Simulation summary

| Formula | Space group | Case | Functional | Remark | Result |
|---|---|---|---|---|---|
| Ga7AlAs8 | F-43m | interstitial Cu, an ordered alloy, in the growth that favours it most, with chemical potentials relative to the elements of 0 eV for Cu | r2SCAN with HSE06 band edges | a lower state may be missing; the guest may have taken a host atom's site; not checked against measurements | formation energy with Fermi level at valence band top (charge -1) 3.79 eV |
| ferroelectric lithium metaniobate | - | Rh-on-Li substitution, in the growth that favours it most, with chemical potentials relative to the elements of 0 eV for Rh and -3.02 eV for Li | r2SCAN with HSE06 band edges | the defect may not keep this charge in a larger cell; an unsure finite-size correction; not checked against measurements | formation energy with Fermi level at valence band top (charge +6) -9.31 eV |
| orthorhombic strontium bismuth tantalum oxide | Cmc21 | Pt interstitial, in the growth that favours it most, with chemical potentials relative to the elements of 0 eV for Pt | r2SCAN with HSE06 band edges | a lower state may be missing; an unsure finite-size correction; not checked against measurements | formation energy with Fermi level at valence band top (charge +5) -5.50 eV |
| rhombohedral barium metatitanate | - | Ta-on-Ti substitution, in the growth that favours it most, with chemical potentials relative to the elements of 0 eV for Ta and -0.67 eV for Ti | r2SCAN with HSE06 band edges | not checked against measurements | formation energy with Fermi level at valence band top (charge +1) -3.43 eV; formation energy with Fermi level in mid gap -1.45 eV |
| zinc-blende GaP | F-43m | Te on P's site, in the growth that favours it most, with chemical potentials relative to the elements of -0.89 eV for Te and -1.05 eV for P | r2SCAN with HSE06 band edges | not checked against measurements | formation energy with Fermi level at valence band top (charge +1) -0.28 eV; formation energy with Fermi level at valence band top (charge -1) 4.21 eV; formation energy with Fermi level in mid gap 0.85 eV |
| fluorite calcium difluoride | - | C-on-F substitution, in the growth that favours it most, with chemical potentials relative to the elements of 0 eV for C and -6.02 eV for F | r2SCAN with HSE06 band edges | an unsure finite-size correction; not checked against measurements | formation energy with Fermi level at valence band top (charge +5) -11.17 eV; formation energy with Fermi level at valence band top (charge +3) -6.57 eV; formation energy with Fermi level at valence band top (charge -3) 29.62 eV |
| ordered Mg0.75Cd0.25Te | P-43m | vanadium-on-Mg substitution, an ordered alloy, in the growth that favours it most, with chemical potentials relative to the elements of -0.25 eV for V and -1.02 eV for Mg | r2SCAN+rVV10 with HSE06 band edges | an unsure finite-size correction; not checked against measurements | formation energy with Fermi level at valence band top (charge +3) 0.75 eV |
| ZrSiO4 | I41/amd | Ce on Si's site, in the growth that favours it most, with chemical potentials relative to the elements of -8.97 eV for Ce and -7.11 eV for Si | r2SCAN with HSE06 band edges + a polaron self-interaction correction | not converged with the cell's size; not checked against measurements | formation energy with Fermi level at valence band top (charge +1) 3.15 eV |
| magnesium aluminium oxide spinel | - | Li-on-Al substitution, in the growth that favours it most, with chemical potentials relative to the elements of -2.9 eV for Li and -6.77 eV for Al | r2SCAN with HSE06 band edges | not checked against measurements | formation energy with Fermi level at valence band top (charge -2) 7.88 eV; formation energy with Fermi level in mid gap 0.70 eV |
| cubic scandium sesquioxide | - | K interstitial, in the growth that favours it most, with chemical potentials relative to the elements of 0 eV for K | r2SCAN with HSE06 band edges | a lower state may be missing; not checked against measurements | formation energy with Fermi level at valence band top (charge +1) 0.77 eV; formation energy with Fermi level at valence band top (charge 0) 5.47 eV; formation energy with Fermi level in mid gap 3.61 eV |
| galena (lead monosulfide) | - | Al interstitial, in the growth that favours it most, with chemical potentials relative to the elements of -1.29 eV for Al | r2SCAN+rVV10 with HSE06 band edges | a lower state may be missing; not checked against measurements | formation energy with Fermi level at valence band top (charge +3) -0.02 eV; formation energy with Fermi level in mid gap 1.19 eV |
| ScAl7N8 | Cm | Au on Sc's site, an ordered alloy, with the pure elements as reservoirs | DFT-HSE06 | a hybrid suits this metal reservoir poorly; not checked against measurements | formation energy with Fermi level at valence band top (charge -2) 13.83 eV |
| Ga3AlP4 | P-43m | Sb on P's site, an ordered alloy, in the growth that favours it most, with chemical potentials relative to the elements of 0 eV for Sb and -0.58 eV for P | r2SCAN with HSE06 band edges | the defect may not keep this charge in a larger cell; not checked against measurements | formation energy with Fermi level at valence band top (charge +1) 1.11 eV |
| ordered Mg0.5Zn0.5Se | P-4m2 | Cd-on-Mg substitution, an ordered alloy, in the growth that favours it most, with chemical potentials relative to the elements of 0 eV for Cd and -1.49 eV for Mg | r2SCAN+rVV10 with HSE06 band edges | not checked against measurements | formation energy with Fermi level at valence band top (charge +2) 0.69 eV; formation energy with Fermi level at valence band top (charge 0) -0.06 eV; formation energy with Fermi level in mid gap -0.06 eV |
| 2H-molybdenum(IV) telluride | - | Ce-on-Mo substitution, with the pure elements as reservoirs | DFT-HSE06 | a hybrid suits this metal reservoir poorly; not checked against measurements | formation energy with Fermi level at valence band top (charge 0) -0.86 eV; formation energy with Fermi level at valence band top (charge -1) -0.58 eV; formation energy with Fermi level at valence band top (charge -2) 0.05 eV |
| Al8SbAs7 | F-43m | F on As's site, an ordered alloy, on the 24g site with 4 Al neighbours at a mean 2.47 Å, in the growth that favours it most, with chemical potentials relative to the elements of -5.17 eV for F and -1.25 eV for As | r2SCAN with HSE06 band edges | not checked against measurements | formation energy with Fermi level at valence band top (charge +2) 1.12 eV; formation energy with Fermi level at valence band top (charge +1) 1.92 eV; formation energy with Fermi level at valence band top (charge 0) 2.35 eV; formation energy with Fermi level at valence band top (charge -1) 4.26 eV; formation energy with Fermi level at valence band top (charge -2) 6.04 eV; formation energy with Fermi level in mid gap 2.35 eV |
| ordered Mg0.5Zn0.5O | Pmc21 | Al interstitial, an ordered alloy, in the growth that favours it most, with chemical potentials relative to the elements of -3.57 eV for Al | r2SCAN with HSE06 band edges | a lower state may be missing; the host itself is unstable; the chemical potentials are unsure; an unsure finite-size correction; not checked against measurements | formation energy with Fermi level at valence band top (charge +3) -4.11 eV; formation energy with Fermi level at valence band top (charge +2) -0.68 eV; formation energy with Fermi level in mid gap 1.69 eV |
| InAl3P4 | P-43m | interstitial Li, an ordered alloy, in the growth that favours it most, with chemical potentials relative to the elements of -0.98 eV for Li | r2SCAN with HSE06 band edges | a lower state may be missing; not checked against measurements | formation energy with Fermi level at valence band top (charge +1) -0.78 eV; formation energy with Fermi level in mid gap 0.42 eV |
| ordered In0.25Al0.75As | P-43m | Rh-on-In substitution, an ordered alloy, in the growth that favours it most, with chemical potentials relative to the elements of -1.3 eV for Rh and -0.56 eV for In | r2SCAN with HSE06 band edges | the defect may not keep this charge in a larger cell; an unsure finite-size correction; not checked against measurements | formation energy with Fermi level at valence band top (charge -3) 8.64 eV |
| ordered Ga0.25Al0.75P | P-43m | Ru interstitial, an ordered alloy, in the growth that favours it most, with chemical potentials relative to the elements of -0.7 eV for Ru | r2SCAN with HSE06 band edges | a lower state may be missing; an unsure finite-size correction; not checked against measurements | formation energy with Fermi level at valence band top (charge +3) 1.83 eV |
| hafnium(IV) oxide | P42/nmc | Ni-on-Hf substitution, in the growth that favours it most, with chemical potentials relative to the elements of -1.31 eV for Ni and -9.07 eV for Hf | r2SCAN with HSE06 band edges | an unsure finite-size correction; not checked against measurements | formation energy with Fermi level at valence band top (charge +6) -6.19 eV |
| rock-salt PbSe | Fm-3m | Sn on Se's site, in the growth that favours it most, with chemical potentials relative to the elements of 0 eV for Sn and -1.33 eV for Se | r2SCAN+rVV10 with HSE06 band edges | a lower state may be missing; not checked against measurements | formation energy with Fermi level at valence band top (charge -1) 2.04 eV; formation energy with Fermi level at valence band top (charge -2) 2.35 eV; formation energy with Fermi level in mid gap 1.63 eV |
| wurtzite CdSe | P63mc | Bi on Se's site, in the growth that favours it most, with chemical potentials relative to the elements of 0 eV for Bi and -1.45 eV for Se | r2SCAN+rVV10 with HSE06 band edges | not checked against measurements | formation energy with Fermi level at valence band top (charge +3) 0.33 eV; formation energy with Fermi level at valence band top (charge +2) 0.71 eV; formation energy with Fermi level at valence band top (charge +1) 0.87 eV; formation energy with Fermi level at valence band top (charge 0) 1.45 eV; formation energy with Fermi level at valence band top (charge -1) 2.54 eV; formation energy with Fermi level in mid gap 1.45 eV |
| wurtzite beryllium monoxide | P63mc | Fe-on-Be substitution, in the growth that favours it most, with chemical potentials relative to the elements of 0 eV for Fe and -3.06 eV for Be | r2SCAN with HSE06 band edges | not checked against measurements | formation energy with Fermi level at valence band top (charge +2) -2.36 eV; formation energy with Fermi level at valence band top (charge +1) -1.66 eV; formation energy with Fermi level at valence band top (charge 0) 2.14 eV; formation energy with Fermi level at valence band top (charge -1) 8.72 eV; formation energy with Fermi level at valence band top (charge -2) 17.43 eV; formation energy with Fermi level in mid gap 2.14 eV |